MgLaCuAsP in Cm, no. 8
functional: PBE0
remark: doubtful: it includes the strain energy of another functional's geometry
ΔH_mix relative to MgLaCuP2 (P3m1) and MgLaCuAs2 (P3m1): 4.996 meV per atom